{"compound": "Sc-doped polar orthorhombic HfO2 (Pca2₁) with Sc on 6.25% of cation sites and charge-compensating vacancies on 1.56% of O sites", "system": "(111) film, biaxial strain ε = 0%, one quasi-random cation arrangement in a Hf30Sc2O63 cell", "method": "r²SCAN+rVV10", "d_polar, anion average, referenced to fluorite sites [angstrom]": 0.272}